Computed values

alpha-alumina, carbon on the oxygen site, charge +3, spin 1/2, about C1 symmetry, nucleus: Al with 5 O at 1.76 to 2.07 Å and 1 C at 2.16 Å, 2.16 Å from the atom with the most spin
functional: DD-PBE0 on HSE06 geometries
remark: the sign means little, as η is near 1
e²qQ/h of ²⁷Al: 5.71 MHz

wurtzite aluminum nitride, aluminum–nitrogen divacancy (Vac<sub>Al</sub>–Vac<sub>N</sub>), charge +3, spin 3/2, about Cs symmetry, nucleus: Al with 4 N at 1.87 to 1.88 Å, 1.88 Å from the atom with the most spin, mean of 2 alike
functional: r2SCAN on HSE06 geometries
remark: a state with opposed spins is lower; the ground state is unsure
e²qQ/h of ²⁷Al: -2.25 MHz
integrated spin magnetization in the atom's Voronoi volume: -0.001 electrons